DFT results

* HfSnTe4 [C2/m]: rev-vdW-DF2 (remark: doubtful) density of states within about 0.2 eV of the Fermi level 0.433 states/eV per atom
* InSbSSe2 [P3m1], +0.5% uniaxial strain along [11-20]: LDA energy relative to the unstrained cell 0.094 meV/atom, uniaxial stress, positive in tension 0.356 GPa, hole mass (harmonic mean over directions) 0.469 m_e